DFT results

When a neutral magnesium interstitial (Mgᵢ) in Mg₄AlSb [R3̄m, no. 166] (24-atom supercell, referenced to the pure elements) is calculated with PET-MAD-S 1.6 (machine-learned potential), the formation enthalpy is 0.65 eV.